| Compound | Case | Method | Remark | Result |
|---|---|---|---|---|
| Cl-modified Cu(100) (3.9 Cl nm⁻² added to the bare surface) | recoil ejection of Cl from the surface, PKA: outermost Cl with 4 Cl–Cu bonds to the surface, direction: outward normal, cell: 1.01 nm², temperature: 0 K | r²SCAN+rVV10 on r²SCAN geometries | the same calculation in r2SCAN missed its lab check on differences between elements' cohesive energies | vertical dissociation energy for removing a neutral chlorine atom at fixed geometry 3.69 eV |
| H-Si(111) with one Si-H bond on each topmost Si atom | recoil ejection of SiH from the surface, kick 25° from the outward normal at a random open azimuth to the group SiH as a whole, which has 3 Si-Si bonds to the surface and whose Si lies 1.50 Å below the highest atom, 1.15 nm² cell at 0 K | r2SCAN | this method missed its lab check on differences between elements' cohesive energies | energy to remove a neutral SiH fragment to infinity without any relaxation 6.95 eV |
| hydroxylated monoclinic HfO2(-111), with 2.3 terminal OH and 2.3 bridging OH per nm² | recoil ejection of OH from the surface, kick along the outward normal to the group OH as a whole, which has 1 O-Hf bond to the surface and whose O lies 0.57 Å below the highest atom, 1.31 nm² cell at 0 K | r²SCAN+rVV10 on r²SCAN geometries | not checked against measurements | energy to remove a neutral OH fragment to infinity without any relaxation 6.04 eV |
| Si0.5Ge0.5(100)-(2×1), with one H on each dimer atom | recoil ejection of GeH from the surface, kick along the outward normal to the group GeH as a whole, which has 1 Ge-Ge and 2 Ge-Si bonds to the surface and whose Ge lies 1.46 Å below the highest atom, 1.22 nm² cell at 0 K | r²SCAN+rVV10 on r²SCAN geometries | not checked against measurements | energy to remove a neutral GeH fragment to infinity without any relaxation 6.40 eV |
| α-cristobalite SiO2(101) with 4.9 OCH3 per nm² | recoil ejection of O(CH3) from the surface, kick along the outward normal to the group O(CH3) as a whole, which has 1 O-Si bond to the surface and whose O lies 1.83 Å below the highest atom, 1.63 nm² cell at 0 K | r²SCAN+rVV10 on r²SCAN geometries | not checked against measurements | energy to remove a neutral O(CH3) fragment to infinity without any relaxation 5.58 eV |
| β polymorph of Si3N4 with 6.0 NH2 and 6.0 NH per nm² on its (0001) facet | recoil ejection of NH from the surface, outward momentum normal to the surface imparted to the entire NH moiety, attached via 2 N–Si bonds with its N lying 2.35 Å beneath the topmost atom, 1.50 nm² simulation cell, 0 K | r2SCAN | not checked against measurements | energy to remove a neutral NH fragment to infinity without any relaxation 7.41 eV |